Calculated properties

* tetragonal La2Y4Li5Au in I4/mmm: DFT-r2SCAN enthalpy of formation -0.1 eV per atom
* rhombohedral Ni3Tl2SeS in R3m: DFT (LDA) (remark: doubtful: it includes the strain energy of another functional's geometry) enthalpy of formation -0.3 eV per atom
* hexagonal SrAuBi in P-6m2: PET-MAD-S 1.6 (machine-learned potential) enthalpy of formation -0.8 eV per atom
* Ga2AlAs3 in Cm: PBEsol+D3 (remark: doubtful: it includes the strain energy of another functional's geometry) enthalpy of formation -0.3 eV per atom